compound & space group & system & theory & remark & result \\
\hline
abstraction W(CH$_3$)$_6$(g) + H(g) → W(CH$_2$)(CH$_3$)$_5$(g) + H$_2$(g) & - & - & transition-state theory with Eckart tunneling on r²SCAN-D4//ωB97X-D3(BJ) & not checked against measurements & log10 of the rate constant in cm³ molecule⁻¹ s⁻¹ (100 °C, high-pressure limit) -10.1; log10 of the rate constant in cm³ molecule⁻¹ s⁻¹ (200 °C, high-pressure limit) -10.1; log10 of the rate constant in cm³ molecule⁻¹ s⁻¹ (300 °C, high-pressure limit) -10.1; log10 of the rate constant in cm³ molecule⁻¹ s⁻¹ (400 °C, high-pressure limit) -10.1 \\
reaction HfCp2* → Hf(Cp)* + (Cp)* on Hf/N-terminated HfN(100) & - & - & rev-vdW-DF2 & this method missed its lab check; DFT didn't follow the whole path & activation barrier from the adsorbed reactant 1.04 eV \\
amorphous phase of In-Ga-Zn-O with 5:1:3 cation stoichiometry & - & O atom (neighbours Ga at 1.85 Å (which has 4 O), Zn at 2.04 Å (4 O), In at 2.11 Å (5 O), Zn at 2.26 Å (4 O); 3.52 Å from the defect) at an O vacancy (charge +2; the missing O was bonded to 1 In, 1 Ga and 1 Zn; nearest metals Ga at 1.8 Å, Zn at 2.1 Å, In at 2.4 Å, Zn at 3.3 Å and In at 3.4 Å), broadening width 1 eV, energies corrected to reproduce the experimental peak in ZnO & r²SCAN with half a core hole & such values missed their lab check; a learned potential made the glass & onset of the O K-edge absorption (where the cross-section reaches 0.25 Mb) 532.03 eV; centroid of the O K-edge absorption (over 528 to 548 eV) 538.73 eV; peak energy of the O K-edge absorption (1st of 3 peaks) 537.6 eV; peak energy of the O K-edge absorption (2nd of 3 peaks) 541.7 eV; peak energy of the O K-edge absorption (3rd of 3 peaks) 543.6 eV \\
an O vacancy with added Cl near the interface of SiO2 on the polar faces of GaN & - & 0.7 Å into the amorphous SiO2 from interface 1, the Ga face, (0001), of GaN against SiO2 & HSE & one site in one model; a metastable level; this method missed its lab check & transition level above valence band of GaN (+1/0) 3.05 eV \\
amorphous oxide of Ga and Zn in the atomic ratio 1:1 & - & O atom (bonded to 1 Ga and 2 Zn; 3.23 Å from the defect) at interstitial H (charge -1; as H on metal; nearest metals Zn at 1.7 Å, Ga at 1.8 Å, Zn at 3.1 Å, Zn at 3.2 Å and Ga at 3.2 Å) & r²SCAN & not checked against measurements; a learned potential made the glass; usually not the lowest form at this charge; without the cell's charged background, about 0.2 eV higher per unit of positive charge; with the core hole its sign may differ & initial-state O 1s binding-energy shift (relative to its element's mean in the defect-free film) -0.79 eV; initial-state O 1s binding-energy shift (relative to the same atom without the defect) -0.31 eV \\
organosilicate glass (SiCOH) with 25% of the bridging O atoms replaced by CH$_2$ (Si$_{32}$C$_{16}$O$_{48}$H$_{32}$ supercell) & - & reaction Si-O + CH3OH → Si-OCH3 + H-O of one molecule with one Si-O bond, at one 1.64 Å bond in a bridge with Si–O–Si angle 135°, chosen for an energetically low product, nearest neighbours 3 O and 1 C for the attacked Si and 2 Si for the leaving O & r²SCAN+rVV10 & this method missed its lab check on reaction energies; the glass is a bond-switching model & free energy of reaction (each gas at 1 bar, 25 °C) 0.30 eV; free energy of reaction (each gas at 1 bar, 400 °C) 0.94 eV; free energy of reaction (each gas at 1 bar, 900 °C) 1.74 eV \\
α-cristobalite SiO$_2$(101) surface with 4.9 single silanol groups/nm² & - & reaction O-H* + WCl6 → O-WCl5* + HCl (first ligand exchange), 1.63 nm² supercell & HSE06-D3(BJ)//r²SCAN+rVV10 & - & calculated gap of the thin slab with its surface states (before the step) 7.75 eV; highest occupied level of the slab (before the step, relative to vacuum) -9.19 eV; lowest unoccupied level of the slab (before the step, relative to vacuum) -1.44 eV; calculated gap of the thin slab with its surface states (after the step, with any gaseous product gone) 3.15 eV; highest occupied level of the slab (after the step, with any gaseous product gone, relative to vacuum) -8.95 eV; lowest unoccupied level of the slab (after the step, with any gaseous product gone, relative to vacuum) -5.80 eV \\
monoclinic HfO2 & P21/c & F on O's site next to Sn on Hf's site, charge 0, spin 1/2, on the O site with 3 Hf at a mean 2.08 Å, about C1 symmetry, nucleus: Sn with 5 O at 2.05 to 2.32 Å and 1 F at 2.34 Å, part of the defect and with the most spin & DD-PBE0 on HSE06 geometries & this charge is never the stable one; the isotropic part lacks core polarization & isotropic ¹¹⁹Sn hyperfine coupling a -25301 MHz; axial ¹¹⁹Sn hyperfine coupling b (A∥ = a + 2b) -94.1 MHz \\
reaction Zr(cyclo[C(CH2)CHCHCHCH])(CH3O)(MeCp)(CH3)* → Zr(CH3O)(MeCp)(CH3)* + cyclo[C(CH2)CHCHCHCH]* on Al-terminated D023-ZrAl3(110) & - & - & harmonic transition-state theory on r²SCAN+rVV10//rev-vdW-DF2 & the same calculation in rev-vdW-DF2 missed its lab check on barriers; the saddle is mainly another motion than the bond's breaking & log10 of the forward rate constant in s⁻¹ (200 °C) 0.2; log10 of the forward rate constant in s⁻¹ (300 °C) 2.3; log10 of the forward rate constant in s⁻¹ (400 °C) 3.8; log10 of the backward rate constant in s⁻¹ (300 °C, per site at unit coverages) -2.9 \\
hydroxyl-covered α-Al$_2$O$_3$(0001) bearing 5.1 bridging and 5.1 terminal OH per nm² & - & C atom (bonded to O and 2 C; one of 2 alike) of intact adsorbed acetylacetone (enol), surface concentration Γ = 0.73 nm⁻² & PBEsol ΔSCF on r²SCAN+rVV10 geometries & not checked against measurements; a bond of the surface opens; less sure, as electrons probably drifted into a level that the hole pulls down & core-level C 1s binding-energy shift (relative to C bonded to O and 2 C in gaseous Hacac, C-O 1.25 Å, C-C 1.43 to 1.50 Å) 0.67 eV \\
gas-phase oxidative addition Ir(hfac)(CO) + N2H4 → Ir(hfac)(NH2)2(CO) & - & hfac: hexafluoroacetylacetonate & PBE0-D3(BJ)//ωB97X-D3(BJ) & the same calculation in ωB97M-V missed its lab check on activation energies; spin-contaminated & activation enthalpy at 298 K (from separated reactants, singlet path) -20.5 kJ/mol \\
atomic H on the Si/Ti-terminated C54-TiSi2(131) surface & - & Miller indices for a < b < c, hydrogen at 1.4 atoms/nm², most favourable site & rev-vdW-DF2 & - & vibrational frequency of H in the fixed host (lowest of three modes) 485 cm⁻¹; vibrational frequency of H in the fixed host (middle of three modes) 1031 cm⁻¹; vibrational frequency of H in the fixed host (highest of three modes) 1154 cm⁻¹ \\
pristine β-Si$_3$N$_4$(0001) & - & C atom (bonded to 3 H and C; 2.0 Å above the adsorbate-free surface's top heavy atom; one of 2 alike) of intact adsorbed AlEt3, surface concentration Γ = 0.67 nm⁻² & r²SCAN ΔSCF on r²SCAN+rVV10 geometries & not checked against measurements; the surface is metastable, as it has a lower form; at best metastable, as a reacted form is lower & core-level C 1s binding-energy shift (relative to C bonded to 3 H and C in gaseous AlEt3) 0.53 eV; initial-state part of the C 1s shift (relative to C bonded to 3 H and C in gaseous AlEt3) 2.30 eV; final-state (screening) part of the C 1s shift (relative to C bonded to 3 H and C in gaseous AlEt3) -1.77 eV \\
the aqueous cleavage of the Zr-O bond of Zr(OSiH3)2(OH)-OSiH3 (a cluster model of a silicate of Zr) by F⁻ & - & 3 further explicit waters, etchant at 1 mol/L, a path on which the metal first binds the new group & r²SCAN-D4/SMD//B3LYP-D4 & this method missed its lab check; includes the metal's uptake of water; the metal may hold too few waters; forms with a further bridge, which can be much lower, were left out & Gibbs energy of the reactant complex relative to the separated reactants (25 °C) -28.3 kJ/mol; Gibbs energy of the first transition state relative to the separated reactants (Zr-F forms, 25 °C) 3.6 kJ/mol; Gibbs energy of the first intermediate relative to the separated reactants (with the bond whole and a new group other than water on the metal, 25 °C) -58.0 kJ/mol; Gibbs energy of the second transition state relative to the separated reactants (2 H transfers, 25 °C) -26.9 kJ/mol; Gibbs energy of the second intermediate relative to the separated reactants (with the bond whole and a new group other than water on the metal, 25 °C) -28.1 kJ/mol; Gibbs energy of the third transition state relative to the separated reactants (Zr-O breaks, 25 °C) -6.7 kJ/mol \\
Mo$_3$Si & Pm$\bar{3}$n, cubic & Cl bound to the Mo vacancy, Cl coordination: 6 Mo + 3 Si & RPBE on rescaled r²SCAN geometries & not checked against measurements & binding energy of interstitial Cl to the vacancy (positive if they attract, without zero-point energy) 5.48 eV; binding energy of interstitial Cl to the vacancy (positive if they attract, with zero-point energy from r2SCAN) 5.50 eV \\
N-decorated O vacancy near the interface of amorphous Al$_2$O$_3$ on amorphous InGaZnO$_4$ & - & a-Al$_2$O$_3$ side of interface 2, d = 2.0 Å & TASK & one site in one model; the glass itself may hold the carrier; the passivant doesn't stay bonded at the defect; includes a wider rearrangement of the stack; an unsure charge correction; its depth differs with its charge; the same calculation in HSE06 missed its lab check & transition level above valence band of amorphous InGaZnO4 (+4/+1) 0.52 eV \\